| compound | system | method | remark | result |
|---|---|---|---|---|
| amorphous In-Ga oxide (In:Ga = 1:5) | Ga atom (with a share of the trapped electrons; neighbours O at 1.84, 1.88 and 1.91 Å; nearest metal In at 2.62 Å; 2.62 Å from the defect) at an O vacancy holding one H (charge -1; as H on metal; the missing O was bonded to 3 Ga; nearest metals Ga at 1.8 Å, Ga at 1.8 Å, Ga at 2.6 Å, Ga at 3.4 Å and Ga at 3.5 Å) | r2SCAN ΔSCF | not checked against measurements; a learned potential made the glass; metals trap two of the electrons, and in HSE06 such forms are almost never as stable as charge +1; includes a lasting rearrangement of the glass; without the cell's charged background, about 0.2 eV higher per unit of positive charge | Ga 2p core-level shift (CLS) from the mean Ga binding energy in the pristine film -0.26 eV |
| monoclinic gallium sesquioxide | bromine-on-oxygen substitution, charge +1, on the O site with 3 Ga at 1.84 to 1.94 Å, atom: Ga with 3 O at 1.80 to 1.82 Å and 1 Br at 2.40 Å, 2.4 Å from the defect | HSE06 ΔSCF on r2SCAN geometries | such values missed their lab check, which had only other elements | Ga 2p XPS chemical shift vs. the equivalent site in the defect-free crystal 0.97 eV; Ga 2p core-level shift with respect to the site-averaged pristine bulk value 1.02 eV |
| amorphous InGaZnO_x (In/Ga/Zn molar ratio 3/1/1) | Ga atom (neighbours O at 1.83, 1.84 and 1.86 Å; H at 1.54 Å; nearest metal In at 2.94 Å; 1.54 Å from the defect) at an O vacancy with one H 3.4 Å away (charge -1; as H on metal; the missing O was bonded to 2 In, 1 Ga and 1 Zn; the metals nearest to the vacant site are In at 1.9 Å, In at 1.9 Å, In at 2.5 Å, Zn at 2.5 Å and Ga at 3.3 Å) | HSE06 ΔSCF on r2SCAN geometries | not checked against measurements; a learned potential made the glass; metals trap two of the electrons, and in HSE06 such forms are almost never as stable as charge +1; without the cell's charged background, about 0.2 eV higher per unit of positive charge | Ga 2p core-level shift (CLS) from the mean Ga binding energy in the pristine film -0.68 eV |
| In-Ga-O in the amorphous phase (In:Ga at. ratio 1:2) | Ga atom (neighbours O at 1.85, 1.94, 2.05 and 2.05 Å; H at 1.72 Å; nearest metal Ga at 2.96 Å; 1.72 Å from the defect) at an O vacancy holding one H (charge +1; as H on metal; the missing O was bonded to 1 In and 2 Ga; nearest metals Ga at 1.9 Å, In at 2.3 Å, Ga at 2.5 Å, Ga at 2.8 Å and Ga at 3.5 Å) | HSE06 ΔSCF on r2SCAN geometries | not checked against measurements; a learned potential made the glass; without the cell's charged background, about 0.2 eV higher per unit of positive charge | Ga 2p core-level shift (CLS) from the mean Ga binding energy in the pristine film 0.25 eV |
| amorphous Ga-Zn oxide (Ga:Zn = 1:1) | Ga atom (with a share of the trapped electrons; neighbours O at 1.85, 1.92 and 1.94 Å; nearest metal Zn at 2.43 Å; 1.47 Å from the defect) at an O vacancy with one H 2.8 Å away (charge -1; as H on metal; the missing O was bonded to 2 Ga and 1 Zn; the metals nearest to the vacant site are Ga at 1.5 Å, Zn at 1.9 Å, Ga at 2.1 Å, Zn at 3.3 Å and Ga at 3.4 Å) | LAK ΔSCF on r2SCAN geometries | not checked against measurements; a learned potential made the glass; metals trap two of the electrons; without the cell's charged background, about 0.2 eV higher per unit of positive charge | Ga 2p core-level shift (CLS) from the mean Ga binding energy in the pristine film -0.66 eV |
| amorphous InGaZnO_x (In/Ga/Zn molar ratio 1/3/6) | Ga atom (neighbours O at 1.83, 1.88 and 1.94 Å; H at 1.57 Å; nearest metal Zn at 3.04 Å; 1.57 Å from the defect) at an O vacancy with one H 4.2 Å away (charge -1; as H on metal; the missing O was bonded to 1 Ga and 3 Zn; the metals nearest to the vacant site are Zn at 1.4 Å, Zn at 1.4 Å, Zn at 1.6 Å, Zn at 3.4 Å and Zn at 3.4 Å) | r2SCAN ΔSCF | not checked against measurements; a learned potential made the glass; metals trap two of the electrons, and in HSE06 such forms are almost never as stable as charge +1; without the cell's charged background, about 0.2 eV higher per unit of positive charge | Ga 2p core-level shift (CLS) from the mean Ga binding energy in the pristine film -0.26 eV |
| amorphous In-Ga-Zn oxide (In:Ga:Zn = 2:1:3) | nearest metal to an H on metal at an O vacancy holding one H (charge +1) | LAK ΔSCF on r2SCAN geometries | not checked against measurements; a learned potential made the glass; without the cell's charged background, about 0.2 eV higher per unit of positive charge | Ga 2p XPS binding-energy shift from the element's average in the defect-free film (mean over 4 Ga-occupied sites) 0.23 eV; Ga 2p binding energy minus its mean value in the defect-free film (minimum over 4 Ga sites) 0.07 eV; Ga 2p core-level binding energy shift relative to the Ga average in the defect-free film (maximum over 4 sites where the atom is Ga) 0.34 eV |
| amorphous In-Ga oxide (In:Ga = 1:1) | Ga atom (with a share of the trapped electrons; neighbours O at 1.91, 1.92 and 1.94 Å; nearest metal In at 2.69 Å; 1.72 Å from the defect) at an O vacancy holding one H (charge -1; as H on metal; the missing O was bonded to 3 In and 1 Ga; nearest metals In at 1.6 Å, Ga at 1.7 Å, In at 2.4 Å, In at 2.4 Å and Ga at 3.6 Å) | LAK ΔSCF on r2SCAN geometries | not checked against measurements; a learned potential made the glass; metals trap two of the electrons, and in HSE06 such forms are almost never as stable as charge +1; without the cell's charged background, about 0.2 eV higher per unit of positive charge | Ga 2p core-level shift (CLS) from the mean Ga binding energy in the pristine film 0.16 eV |
| Ga-Zn-O in the amorphous phase (Ga:Zn at. ratio 1:5) | Ga atom (with a share of the trapped electrons; neighbours O at 1.85, 1.86 and 1.95 Å; nearest metal Zn at 2.45 Å; 1.65 Å from the defect) at an O vacancy (charge 0; the missing O was bonded to 1 Ga and 2 Zn; nearest metals Zn at 1.6 Å, Zn at 1.6 Å, Ga at 1.6 Å, Zn at 3.2 Å and Zn at 3.4 Å) | LAK ΔSCF on r2SCAN geometries | not checked against measurements; a learned potential made the glass | Ga 2p core-level shift (CLS) from the mean Ga binding energy in the pristine film -0.13 eV |
| amorphous HfO2 on amorphous InGaZn4O7 | Ga atom (bonded to 4 O at 1.83 to 1.94 Å; 2.8 Å from the defect's centre; 4.4 Å into the amorphous InGaZn4O7 from the interface) at an O vacancy (charge +2; 2.7 Å into the amorphous InGaZn4O7 from the interface) in a stack | PBEsol ΔSCF on HSE06 geometries | atoms' shifts narrowly missed their lab check; one small model of the interface; includes a wider rearrangement of the stack | Ga 2p binding energy shift relative to the average inside the defect-free amorphous InGaZn4O7 0.15 eV; Ga 2p core-level shift in the initial-state approximation, relative to the average for atoms inside the amorphous InGaZn4O7 in the absence of the defect 0.23 eV; ΔBE(Ga 2p), final-state component, w.r.t. avg. BE inside defect-free a-InGaZn4O7 -0.08 eV |
| In-Ga-O in the amorphous phase (In:Ga at. ratio 2:1) | Ga atom (with a share of the trapped electrons; neighbours O at 1.86, 1.91 and 1.98 Å; nearest metal In at 2.62 Å; 2.75 Å from the defect) at an O vacancy holding one H (charge -1; as H on metal; the missing O was bonded to 2 In and 1 Ga; nearest metals In at 1.9 Å, In at 2.0 Å, Ga at 2.8 Å, In at 3.4 Å and In at 3.4 Å) | LAK ΔSCF on r2SCAN geometries | not checked against measurements; a learned potential made the glass; it may ionize in a larger cell; metals trap two of the electrons, and in HSE06 such forms are almost never as stable as charge +1; includes a lasting rearrangement of the glass; without the cell's charged background, about 0.2 eV higher per unit of positive charge | Ga 2p core-level shift (CLS) from the mean Ga binding energy in the pristine film -0.75 eV |
| m-zirconium(IV) oxide | gallium-gallium pair (Ga_Zr–Ga_Zr), charge 0, atom: Ga with 6 O at 1.88 to 2.40 Å, part of the defect | PBEsol ΔSCF on r2SCAN geometries | such values missed their lab check, which had only other elements | Ga 2p core-level binding energy shift relative to substitutional Ga on the Zr site in charge state -1 0.01 eV |